Ra2YMoO6 (Fm-3m, no. 225) was studied in GAM, where its volume equals 15.8 Å³/atom.